DFT results

Crystal; Symmetry; Case; measured; Functional; Remark; Result
HgK2Se2; #72; without spin polarization; -; r2SCAN+rVV10; -; "shear modulus 8 GPa; Young's modulus 20 GPa"
AlBeIr2; #123; temperature: 1600; -; PET-MAD, by classical dynamics at 300 K; -; linear thermal expansion at 300 K in dynamics under a universal potential 9.1 10⁻⁶/K
yttrium oxide iodide (YOI); #129; -; -; DD-r2SCANH with spin-orbit coupling; -; excess of the least direct gap over the band gap by DD-r2SCANH 0.22 eV
ordered Hf0.5Ti0.5O2; #15; -; Hf0.5Ti0.5O2 (Pbcn): density = 7.21 g/cm³; r2SCANh; -; "computed least direct gap 4.64 eV; density 7.71 g/cm³"
Cu3PdSr2; #191; -; -; r²SCAN; -; volume 22.2 Å³/atom
B2Ir7LaY2; #166; -; -; r²SCAN; -; volume 16.0 Å³/atom
CaCu3O4; #123; -; -; r²SCAN; -; formation energy -1.33 eV/atom
Cl6NaRb2V; #225; -; -; r2SCAN+rVV10; -; "largest atomic moment 1.72 μB; magnetisation 0.00 T"
Br2H6N2; #12; -; -; r2SCAN+D4; -; density 2.54 g/cm³
NbO6OsRb2; #166; -; -; r²SCAN; -; "largest atomic moment 1.23 μB; magnetisation 0.00 T; lead of parallel spins over the best other order -131 meV per magnetic atom"
BeF4Fe2O4S; #38; start: HSE06; -; spin-polarised G0W0@HSE06 (with PBEsol+U's spin-orbit coupling added); -; "band gap by G0W0 from HSE06 with spin-orbit coupling 6.76 eV; splitting of the conduction edge between the spins by G0W0 from HSE06 with spin-orbit coupling 0.00 eV; margin from the conduction edge up to the lowest empty d level by G0W0 from HSE06 with spin-orbit coupling 0.00 eV"
AlW4; #87; without spin polarization; -; PBE; -; formation energy 0.00 eV/atom
Cl6TlVW; #156; -; -; r2SCAN+U; -; "density 4.18 g/cm³; energy above competing phases 44 meV/atom"
Br6DyLiRb2; #225; -; -; PBE; 4f levels left out; computed least direct gap 4.22 eV
Ac5Bi4CsS2; #164; -; -; HSE06; -; computed band gap 0.30 eV
Ge2NiSc; #71; -; -; r²SCAN; -; volume 16.1 Å³/atom